cubic perovskite BaMoO3 (Pm-3m), Ge substituting for Mo, 25% Ge
functional: WC
density of states N(E) averaged over approximately E_F ± 0.4 eV: 0.327 states/eV per atom

As1 C1 N1 Ti3 (P-3m1), neutral nitrogen antisite on the arsenic site, 48-atom cell
functional: HSE06
density of states N(E) averaged over approximately E_F ± 0.4 eV: 0.286 states/eV per atom

Ta2CN (P-6m2), (11-20) surface, 8.9 Å film
functional: PET-OMAD-S (machine-learned potential)
surface energy per unit area: 2.90 J/m^2

As2 Ge1 Te4 (R-3m)
functional: rVV10
average volume per atom: 29.4 Å³/atom

Sr2CaSnTe4 (P2/m), Al substituting for Sn, 1 in 4
functional: r2SCAN
a: 8.003 Å
lattice parameter b: 4.608 Å
lattice constant c: 8.010 Å
mean dopant–neighbour distance over the 6 closest atoms: 3.090 Å
relative variation of the volume per atom: -1.286 %

Pd13Cu3 (Amm2), Pt substituting for Pd (site 3 of 7), 1 in 26
functional: r²SCAN+rVV10
remark: doubtful: it includes the strain energy of another functional's geometry
ΔE_sub: -0.15 eV

BaCaAu2As2 (P-3m1), (11-20) surface, 4.5 Å film
functional: PBEsol
theoretical VBM–CBM gap: 0.61 eV

Hf5 Ir6 Mg1 (001) (Immm), 13.0 Å film
functional: r2SCAN
remark: doubtful
density of states N(E) averaged over approximately E_F ± 0.2 eV: 0.657 states/eV per atom

Au2 S3 Se3 Sr2 Y2 (Pm)
functional: PET-OMAD-S (machine-learned potential)
average volume per atom: 24.3 Å³/atom

Ir2 Mg6 Rh1 (10-10) (P-3m1), 7.8 Å film
functional: PBEsol
density of states N(E) averaged over approximately E_F ± 0.2 eV: 0.419 states/eV per atom

CdHg3S2Se2 (Amm2)
functional: r2SCAN
average volume per atom: 27.7 Å³/atom

GdFe2B2 (I4/mmm), (101) surface, 6.7 Å film
functional: HSEsol
theoretical VBM–CBM gap: 0.00 eV

LaPdCd (P-62m), (10-10) surface, 19.8 Å film
functional: vdW-DF-cx
density of states N(E) averaged over approximately E_F ± 0.2 eV: 0.744 states/eV per atom

Hf1 Nb2 Si2 (P4/mbm)
functional: HISS+SOC
theoretical VBM–CBM gap: 0.00 eV

TaVO5 (P4/n), W substituting for Ta, 1 in 4
functional: HLE17
M_tot per cell: 0.998 μ_B
largest atomic spin magnetic moment: 0.275 μ_B

Al2 O5 Sr2 (Ima2)
functional: HSE06
average volume per atom: 12.4 Å³/atom

Sr2NH (R-3m), (11-20) surface, 13.2 Å film
functional: PBEsol
CBM depth below vacuum: 1.37 eV

φ-AgIn2, indium-site iridium, 1 in 16
functional: r²SCAN+SOC
remark: doubtful: it includes the strain energy of another functional's geometry
ΔE_sub: 0.62 eV

Pt4 V1 (110) (I4/m), 13.0 Å film
functional: PET-OMat-S (machine-learned potential)
surface energy per unit area: 2.06 J/m^2

magnesium metasilicate post-perovskite, oxygen-site bromine (site 2 of 2), 1 in 36
functional: WC
remark: doubtful: it includes the strain energy of another functional's geometry
ΔE_sub: 9.92 eV

Co1 Mn1 Rh1 Zn1 (110) (F-43m), 8.2 Å film
functional: PBEsol
remark: doubtful
net magnetization: 0.81 μ_B/atom

Ag3 Pt2 Sc3 (P-62m)
functional: r²SCAN+rVV10
theoretical VBM–CBM gap: 0.00 eV

Cl1 K1 Mo1 O5 P1 (100) (P4/nmm), 12.9 Å film
functional: HISS
CBM depth below vacuum: 3.85 eV

Rh2Al5 (P63/mmc), Zn substituting for Rh (12-fold site), 1 in 8
functional: HSE06
remark: doubtful: it includes the strain energy of another functional's geometry
ΔE_sub: 4.09 eV